First-principles data

a-GeSe, reaction Ge-Ge + H2O → Ge-OH + H-Ge of one molecule with one Ge-Ge bond, after reaction, typical Ge–Ge bond of 2.47 Å (attacked Ge: 2 Se, 2 Ge, leaving Ge: 2 Se, 2 Ge at 91°, 102°, 151° to the bond) | r2SCAN+rVV10 (remark: a learned potential made the glass) | net Bader charge of the germanium atom under attack 1.01 e | Bader charge on the leaving Ge atom 0.87 e | Bader charge on the O atom of the molecule -1.24 e | Bader charge of the transferred hydrogen -0.24 e